At the r2SCAN+U level, rhombohedral TlFe(SO4)2 (R-3) shows a TCW of -24 K.